First-principles data

crystal  space group  system  method  remark  result
BaSeS  No. 9  -  PET-OMat-S (machine-learned potential)  -  bulk modulus 31 GPa
SnSb2Se2Te2  R3m  sheet, 1 layer  HSE  doubtful  electron affinity 4.64 eV
Cu2O  Pn-3m  (111) surface, 9.8 Å film  PBE+D3(BJ)  doubtful: it includes the strain energy of another functional's geometry  surface energy 1.12 J/m²
Ge₃N₄  No. 220  oxygen on the nitrogen site, 1 in every 16 substituted  GGA-PBEsol  -  calculated widest gap near the Fermi level 1.241 eV; calculated gap between filled and empty levels 0.000 eV